PBEsol on HSE06 geometries gives a substitutional Zn impurity at the B site in c-boron nitride (charge q = +1, electron spin 1, symmetry ≈ C_3v) (remark: such values missed their lab check; not corrected for spin contamination) an electron spin dipole-dipole part of the fine-structure parameter D of 1658 MHz and a magnitude of the zero-field splitting parameter E (spin-spin contribution only) of 0.00 MHz.

DD-PBE0 on HSE06 geometries gives the Be_Si defect in 3C-SiC (3C polytype, charge 0, spin 1, about C2v symmetry) (remark: such values missed their lab check; not corrected for spin contamination; D's sign means little) an electron spin dipole-dipole part of the fine-structure parameter D of 1772 MHz and a magnitude of the zero-field splitting parameter E (spin-spin contribution only) of 518 MHz.